Computed values

Si: the Si(001) surface with 3 Ge and 1 Si added, structure 4eb775 was studied in PBEsol, where its E_rel (start = 0) equals -0.60 eV.